monoclinic ZrO2 (P21/c), La on Zr's site next to Si on Zr's site, charge 0, spin 1/2, about C1 symmetry, nucleus: Zr with 7 O at 2.03 to 2.24 Å, 2.22 Å from the atom with the most spin / DD-PBE0 on HSE06 geometries (remark: a lower, rearranged state exists; the isotropic part lacks core polarization) / ⁹¹Zr anisotropic hyperfine coupling constant b (A∥ = a + 2b) 0.47 MHz
HfZrO4 (HZO) (#7), (Y_Hf–C_O) defect complex, polar orthorhombic phase, Hf and Zr in alternate (001) planes, charge 0, spin 1/2, on the O site with 2 Hf and 2 Zr at a mean 2.19 Å, about C1 symmetry, nucleus: Zr with 7 O at 1.99 to 2.28 Å, 4.54 Å from the atom with the most spin / PBEsol on HSE06 geometries (remark: this charge is never the stable one; the isotropic part lacks core polarization) / ⁹¹Zr anisotropic hyperfine coupling constant b (A∥ = a + 2b) -1.20 MHz